Calculated properties

Calculations on the band of the bend of SiH bonded to three Ru (mixed with the antisymmetric stretch of H bonded to Ru and Si; symmetric stretch of H bonded to Ru and Si; the higher in wavenumber of 2 such; one mode per cell) at the reacting site before the step SiH3* → SiH2* + H* (earlier: SiH4 dissociates at its bond to H) on bare Ru(0001) (1.0 nm² cell) with rev-vdW-DF2 (remark: such values missed their lab check in r2SCAN+rVV10; other bonds also changed, which the equation doesn't show) yield a harmonic wavenumber of 702 cm-1.
With PBEsol, we obtain for the band of the O-H stretch of OH bonded to Al (2 modes per cell) at the reacting site before the step Al-O-H* + Hf(NMe2)4 → Al-O-Hf(NMe2)3* + HNMe2 (earlier: AlMe3 monomer binds at O-H and loses Me as CH4, then H2O replaces the grafted group's Me with OH, releasing CH4 (twice)) on alpha-cristobalite SiO2 (101) surface carrying 4.9 × 10¹⁴ single silanols/cm² (1.6 nm² cell) (remark: such values missed their lab check in r2SCAN+rVV10) a harmonic wavenumber (intensity-weighted mean) of 3784 cm-1.
With r²SCAN+rVV10, we obtain for the band of the bend of GeH bonded to Ge and two Si (2 modes per cell) at the reacting site after the step PH3(g) → PH2* + H* (at two bonded surface atoms (bare Ge and bare Ge)) on otherwise H-terminated Si(110) (1.3 nm² cell) (remark: the product may have lower forms) a harmonic wavenumber (intensity-weighted mean) of 576 cm-1 and a harmonic wavenumber with D in place of H of 413 cm-1.
Calculations on the band of the O-H stretch of hydrogen-bonded OH bonded to two Hf (one mode per cell) at the reacting site before the step O-H* + AlEt3 → O-AlEt2* + C2H6 on hydroxylated m-HfO2(-111) with 2.3 terminal and 2.3 bridging OH groups per nm² (1.3 nm² cell) with r²SCAN+rVV10 (remark: such values missed their lab check in r2SCAN+rVV10) yield a harmonic wavenumber of 3115 cm-1 and a harmonic wavenumber with D in place of H of 2273 cm-1.
Calculations on the band of the Si-N stretch of NH2 bonded to Si (mixed with the motion of the slab's own bonds; rock of NH2 bonded to Si; 8 modes per cell) at the reacting site after the step N-H* + MoCl5 → N-MoCl4* + HCl on β-Si3N4(0001) with 6.0 NH2/nm² and 6.0 NH/nm² (1.5 nm² cell) with r²SCAN+rVV10 (remark: such values missed their lab check in r2SCAN+rVV10; other bonds also changed, which the equation doesn't show; the product may have lower forms) yield a harmonic wavenumber (intensity-weighted mean) of 885 cm-1 and a harmonic wavenumber with D in place of H of 809 cm-1.
Calculations on the V_N-B_Ga complex in wurtzite GaN (charge +1, C3v symmetry, local vibrational mode: the highest of 5, 2-fold degenerate) with RPBE at r²SCAN's lattice yield a harmonic wavenumber of 955 cm-1.
Calculations on the band of the Mo-F stretch of F bonded to Mo and W (4 modes per cell) at the reacting site before the step WF5* → WF4* + F* (earlier: WF6 dissociates at its bond to F) on bare Mo(110) surface (1.1 nm² cell) with r²SCAN+rVV10 (remark: such values missed their lab check in r2SCAN+rVV10) yield a harmonic wavenumber (intensity-weighted mean) of 357 cm-1.